DFT results

Calculations on a (110) film of Co2Pt (about 7 Å thick ({100} on the underlying cubic axes)) with LDA yield a net moment of 1.31 μB/atom.

With GGA-PBEsol, we obtain for AuRbSe₃U in Cmcm, no. 63 a net moment of 0.33 μB/atom.

With r²SCAN, we obtain for the Fe₅Ga (100) surface in C2/m, no. 12 (13.8 Å film) a net moment of 2.20 μB/atom.

With LDA, we obtain for the Co₄Cu (101̄1) surface in R3̄m, no. 166 (8.5 Å film) a net moment of 1.31 μB/atom.

Calculations on Ge₂Pd₂U in I4/mmm, no. 139 with GGA-PBEsol (remark: not the ground state) yield a net moment of 0.44 μB/atom.

Calculations on the Ga₂MnRh₃ (112̄0) surface in P3̄m1, no. 164 (4.2 Å film) with HSE yield a net moment of 0.85 μB/atom.

Calculations on the (0001) surface of Sr3MnN3 in P63/m (13.0 Å film) with vdW-DF yield a net moment of 0.17 μB/atom.

With HSE, we obtain for the (010) surface of Zr2CrN3 in Immm (9.0 Å film) a net moment of 0.46 μB/atom.

Calculations on a slab cut parallel to the (110) plane of Fe₂RhTi (about 8 Å thick, with Mn for the outermost Fe) with LDA yield a net moment of 1.24 μB/atom.

Calculations on the O₄VZn₂ (100) surface in C2/m, no. 12 (5.1 Å film) with HSE yield a net moment of 0.14 μB/atom.

With r²SCAN, we obtain for the calcium iridate (0001) surface in R3̄, no. 148 (4.8 Å film) a net moment of 0.20 μB/atom.

With GGA-PBEsol, we obtain for AlCo₁₂GaTa₂ in I4/mmm, no. 139 (remark: doubtful) a net moment of 0.64 μB/atom.

With r²SCAN, we obtain for Mn₄PbSc₄Si₃ in I4mm, no. 107 a net moment of 1.21 μB/atom.

With LDA+U, we obtain for F₆KU in R3̄, no. 148 a net moment of 0.12 μB/atom.

With mBEEF, we obtain for the Ni₄Pt₅ (100) surface in C2/m, no. 12 (8.0 Å film) a net moment of 0.60 μB/atom.

With GGA-PBEsol, we obtain for the Mn₂Rh₃Sb (101̄0) surface in P3̄m1, no. 164 (11.3 Å film) a net moment of 1.47 μB/atom.